Simulation summary

β-phase Si3N4(0001) with surface group densities of 6.0 nm⁻² (NH2) and 6.0 nm⁻² (NH), reaction N-WF5* + NH3 → N-WF4(NH2)* + HF (co-reactant's ligand exchange; following N-H* + WF6 → N-WF5* + HF; the grafted W is bonded to one N of the surface; one surface proton has also moved), 1.50 nm² cell by r²SCAN+rVV10 → bond distance of the new W-N bond in the product state 1.95 angstrom